DFT results

According to HSE06, Cl(O)-Ga(Zr) in m-zirconium oxide (charge +1, spin 1/2, on the O site with 3 Zr at a mean 2.09 Å, about C1 symmetry, nucleus: Zr with 7 O at 2.06 to 2.37 Å, 2.11 Å from the atom with the most spin) (remark: this charge is never the stable one; the isotropic part is numerically unsure by about 3 MHz; the isotropic part lacks core polarization) has a ⁹¹Zr isotropic hyperfine coupling constant of 10.1 MHz.